DFT results

[HSE] ordered Ga0.25Al0.75N (Cm, No. 8), N on the Ga site: (-/2-) thermodynamic transition level above the valence band edge = 3.64 eV, (-/2-) thermodynamic transition level below the conduction band edge = 1.25 eV, (2-/3-) thermodynamic transition level above the valence band edge = 3.90 eV, (2-/3-) thermodynamic transition level below the conduction band edge = 0.99 eV
[r2SCAN+rVV10] Ru0.267Pb0.733Te (Fm-3m, No. 225), substitutionally disordered alloy (remark: The cell didn't keep the structure that is given, since its atoms moved up to 1.6 Å from their sites and it was strained by 4%, so its values are those of a distorted form): atomic volume = 30.0 Å^3/atom
[r2SCAN+U] Cr0.375Ni0.625O (Fm-3m, No. 225), substitutionally disordered alloy (remark: The cell didn't keep the structure that is given, since it was strained by 10%, so its values are those of a distorted form): E_f = -1.37 eV atom⁻¹
[DD-RSH-CAM] BiO4I (Pca2_1, No. 29), C replacing O, site 4a at 0.15 0.7 0.23 (remark: further charges may be stable): (4+/2+) thermodynamic transition level above the valence band edge = 1.75 eV, (4+/2+) thermodynamic transition level below the conduction band edge = 2.48 eV, (2+/-) thermodynamic transition level above the valence band edge = 2.74 eV, (2+/-) thermodynamic transition level below the conduction band edge = 1.48 eV, (-/2-) thermodynamic transition level above the valence band edge = 2.76 eV, (-/2-) thermodynamic transition level below the conduction band edge = 1.47 eV
[r2SCAN with HSE06 band edges] alpha-V2Mg2O7, F replacing O, site 4e at 0.32 0.63 0.65, in the growth that favours it most (remark: further charges may be stable): formation energy in the +1 charge state with the Fermi level at the valence band maximum = -2.00 eV, formation energy in the 0 charge state with the Fermi level at the valence band maximum = 0.74 eV
[r²SCAN] Cr2Ag2GeS6 (C2/m, No. 12), (13-1) slab, top layer 3 S, then Ag2Cr2Ge, from the bulk band edges: ionization potential = 5.96 eV
[r²SCAN] alpha-NbBiO4, (121) slab, top layer O, then O and 2 O: outward relaxation of surface O atoms relative to the slab center = -0.34 angstrom
[r²SCAN] Sc3Si5 (Fdd2, No. 43), (031) slab, top layer half a layer of Si, then 2 Si: work function = 4.26 eV
[r²SCAN] SnIn5Mg6 (Immm, No. 71), (100) slab, top layer SnIn5Mg6, then SnIn5Mg6: work function = 3.95 eV
[r2SCAN with HSE06 band edges] Bi2SiO5 (Cmc2_1, No. 36), Sn replacing Bi (remark: further charges may be stable): (+/-) thermodynamic transition level above the valence band edge = 2.24 eV, (+/-) thermodynamic transition level below the conduction band edge = 1.79 eV
[r²SCAN] Cr2CuO6 (P-1, No. 2), (010) slab, top layer half a layer of Cu, then O, from the bulk band edges: ionization potential = 6.09 eV
[r²SCAN] Al10Cr2Ca (P4/nmm, No. 129), (100) slab, top layer Ca2Cr2Al2, then 4 Al and, on the other side, top layer 4 Al, then 4 Al and CrAl: averaged surface energy E_surf = 1.24 J m-2, azimuthally averaged mean surface stress (tensile > 0) = 0.5 N/m
[r2SCAN+U] CaMo2O4 (Fd-3m): calculated smallest valence-to-conduction band separation at the same k-point = 3.21 eV
[r²SCAN] NiTmSi2 (Cmcm, No. 63), (010) slab, top layer Si, then Tm: mean of the two principal surface stresses (tension positive) = 0.9 N/m
[HSE] CdAsP (I2_12_12_1, No. 24), (001) slab, top layer P, then 2 Cd, from the bulk band edges: ionization potential = 5.56 eV
[r2SCAN+rVV10] PdCa2Si (R3m, No. 160): E_f = -0.62 eV atom⁻¹
[r2SCAN with HSE06 band edges] Mg3Ba2F10 (C2/m, No. 12), Li replacing Mg, site 4i at 0.32 0 0.98, in the growth that favours it most (remark: further charges may be stable): formation energy in the 0 charge state with the Fermi level at the valence band maximum = 0.43 eV, formation energy in the -1 charge state with the Fermi level at the valence band maximum = 3.19 eV
[r2SCAN+rVV10 with HSE06 band edges] ordered W0.5Mo0.5S2 (P-6m2, No. 187), S on the Mo site (remark: further charges may be stable): unpaired-spin count for q = 0 = 0.00, unpaired-spin count for q = -1 = 1
[r²SCAN] Ti3CO2 (Fddd, No. 70), (111) slab, top layer TiO, then O: work function = 4.07 eV
[r²SCAN] Al5Rh2 (P6_3/mmc, No. 194), (10-10) slab, top layer Al, then 2 Rh: work function = 4.34 eV
[DD-RSH-CAM] AgLa3SiSe7 (P6_3, No. 173), Mn replacing La (remark: further charges may be stable): (5+/0) thermodynamic transition level above the valence band edge = 0.07 eV, (5+/0) thermodynamic transition level below the conduction band edge = 2.45 eV, (0/-) thermodynamic transition level above the valence band edge = 0.28 eV, (0/-) thermodynamic transition level below the conduction band edge = 2.25 eV
[r²SCAN] In11Sr3 (Immm, No. 71), (011) slab, top layer In, then Sr: work function = 3.68 eV
[r2SCAN with HSE06 band edges] MgGeP2 (I-42d), O on P's site: unpaired-spin count for q = +1 = 0.00, unpaired-spin count for q = 0 = 1, unpaired-spin count for q = -1 = 0.00
[r²SCAN] PdGd2BaO5 (P4/mbm, No. 127), (100) slab, top layer Gd, then 2 O: calculated band gap at the surface = 2.38 eV